Simulation summary

When the band of the torsion of OH bonded to Mo (mixed with the bend of OH bonded to two Al; antisymmetric Al-O stretch of OH bonded to two Al; one mode per cell) at the reacting site after the step O-MoF5* + H2O → O-MoF4(OH)* + HF (earlier: MoF6 binds at O-H and loses F as HF) on hydroxylated α-Al2O3(0001) surface with 15.3 bridging OH groups per nm² (1.4 nm² cell) is calculated with r²SCAN+rVV10 (remark: the product may have lower forms; less sure, as it couples to atoms that were held), the contrib. of named motion to band is 44 %.